the gas-phase dissociative ionization e⁻ + AuMe(N2) → Au(N2)⁺ (rearranged) + CH3 + 2 e⁻ was studied in CCSD(T)//ωB97X-D3(BJ) (remark: not checked against measurements), where its E_th (thermochemical, 0 K) equals 11.31 eV.

the gas-phase dissociative electron attachment e⁻ + MoCp(CO)2 → Mo(CO)2 + Cp⁻ was studied in ωB97M-V//ωB97X-D3(BJ) (remark: not checked against measurements; a ground state's spin is unsure), where its E_th (thermochemical, 0 K) equals 2.70 eV.